Computed values

formula; space group; case; functional; result
InGa5NPBi4; Pmm2; cell parameters taken from InGa5NPSb4; r²SCAN; lowest zone-center optical phonon frequency (negative if imaginary) 26.03 1/cm
CaSc2Cu3; P4/mmm; -; PET-OMat-S (machine-learned potential); lowest zone-center optical phonon frequency (negative if imaginary) 77.08 1/cm
SrIrO6I; P312; -; HSE06; lowest zone-center optical phonon frequency (negative if imaginary) 123.0 1/cm
K2TeI6; Fm-3m; -; PBEsol; "lowest zone-center optical phonon frequency (negative if imaginary) -29.49 1/cm; relative permittivity ε_r (electronic contribution, averaged over directions) 6.089; orientationally averaged refractive index in the long-wavelength limit 2.468; birefringence n_∥ − n_⊥ relative to the optic axis 0.000"
ordered Ga0.75Al0.25P0.5Sb0.5; Cmm2; uniaxially strained by +4.5% along [001]; B3LYP; lowest zone-center optical phonon frequency (negative if imaginary) 78.48 1/cm
ZnWO4; P2/c; +1% uniaxial strain along [010]; PBEsol; lowest zone-center optical phonon frequency (negative if imaginary) 85.79 1/cm
Sr2AlNbO6; Fm-3m; +1.6% uniaxial strain along [110], other dimensions held; r2SCAN+D3(BJ)-ATM; "lowest zone-center optical phonon frequency (negative if imaginary) 26.81 1/cm; relative permittivity ε_r (electronic contribution, averaged over directions) 4.237; orientationally averaged refractive index in the long-wavelength limit 2.058"
YZr2Rh3; P4/mmm; -; r²SCAN; lowest zone-center optical phonon frequency (negative if imaginary) 57.39 1/cm